At the r²SCAN on r²SCAN+rVV10 geometries level, the reaction Nb-O + H2S → Nb-SH + H-O of one molecule with one Nb-O bond in Nb2O5 glass (one scissile bond of 2.01 Å selected for a low-lying transition state, with 5 O around the target Nb and 2 Nb around the leaving O, whose other bond is at 151° to it) (remark: barely checked against measurements; a learned potential made the glass; other bonds change too; probably about 0.2 eV too low, to judge by coupled cluster on molecules; the search is unsure in glasses with a metal; the attacked bond doesn't fully break) shows a transition-state energy (relative to the free gas and the empty glass) of 0.52 eV and an activation barrier (from the molecule's lowest state beside the bond) of 0.41 eV.